Calculated properties

Within DFT (PBE), MgPb4S3Se2 in Cm (+1.5% shear strain between [001] and [010]) is found to have a calculated minimum direct energy gap of 1.105 eV.
Rb2PdF6 in Fm-3m was studied in rev-vdW-DF2, where its calculated minimum direct energy gap equals 2.196 eV.
SiGe in R-3m (-2% biaxial strain in the (0001) plane) was studied in hybrid DFT (HSE06), where its calculated minimum direct energy gap equals 1.268 eV.
Within DFT (PBEsol), Rb2Pd3Se4 in Fddd (+1% uniaxial strain along [010], other dimensions held) is found to have a calculated minimum direct energy gap of 0.990 eV.
BaPbF2Br2 in R-3m (on the lattice of BaPbF2Cl2) was studied in DFT (PBE), where its calculated minimum direct energy gap equals 2.991 eV.
Within PBE+D3(BJ), MgPb2S2Se in Imm2 is found to have a calculated minimum direct energy gap of 1.083 eV.
hexagonal GST225 in P-3m1 (-0.5% uniaxial strain along [1-100]) was studied in PBE0@PBE, where its calculated minimum direct energy gap equals 1.013 eV. In experiments on unstrained Ge2Sb2Te5 (hexagonal, P-3m1), the optical gap is 0.5 eV.
LuAl3N4 in P3m1 was studied in DFT (PBEsol), where its calculated minimum direct energy gap equals 2.868 eV.
Within revPBE+D3, Ba2InSbSe5 in Cmc21 (+2.25% uniaxial strain along [001], other dimensions held) is found to have a calculated minimum direct energy gap of 1.317 eV.
Within PBE+D3, SnSSe in C2/m (-2.25% uniaxial strain along [010]) is found to have a calculated minimum direct energy gap of 1.000 eV.
LuNaSSe in I41md (on the lattice of LuAgSSe) was studied in DFT (r2SCAN), where its calculated minimum direct energy gap equals 2.437 eV.
Within hybrid DFT (HSE06), ZrTi3O8 in Cmmm is found to have a calculated minimum direct energy gap of 3.522 eV.
h-scandium(III) nitride in P63/mmc was studied in DFT (LDA), where its calculated minimum direct energy gap equals 0.961 eV. As measured, ScN (rock-salt, Fm-3m) has a smallest direct gap of 2.1 eV.
Li2SnWO6 in P4/m (at 5 GPa) was studied in hybrid DFT (HSE06), where its calculated minimum direct energy gap equals 3.816 eV.
Within PBE+D3, Al4TeSe2S in P3m1 is found to have a calculated minimum direct energy gap of 1.207 eV.
Within WC, rutile TiO2 in P42/mnm (+1.5% biaxial strain in the (100) plane) is found to have a calculated minimum direct energy gap of 1.811 eV. When unstrained TiO2 (rutile, P42/mnm) is measured, the smallest direct gap is 3.2 eV.